Ti-In compound Ti4In in Immm | PET-OMat-S (machine-learned potential) | arithmetic mean of the Voigt and Reuss shear moduli 37.22 GPa | isotropic Young's modulus in the Voigt–Reuss–Hill (VRH) scheme 99.16 GPa | ν_H 0.332 | polycrystalline longitudinal elastic wave velocity v_l 5.153 km s⁻¹ | transverse acoustic velocity v_T in polycrystalline form 2.583 km s⁻¹ | Debye temperature (elastic) 327.7 K
Nb-Co-In-Ga compound Nb4Co4InGa in Pmc2_1, superlattice, 2/2 stacking | r2SCAN | ρ 8.968 g/cm^3 | avg. NN distance r_NN 2.524 angstrom | lattice parameter along the a axis 3.072 angstrom | b lattice parameter 13.83 angstrom | lattice constant c 6.903 angstrom | mean In–neighbor distance (14 nearest neighbors) 2.967 angstrom